Q: What does r2SCAN give for LaRuGe (No. 129)?
A: The rate of change of the top mode's frequency with pressure is 3.3 cm-1/GPa, the Grüneisen constant of the highest-frequency vibration is 0.90, the minimum mode Grüneisen parameter for frequencies at or above 50 cm-1 is 0.4 and the bulk modulus B is 67 GPa.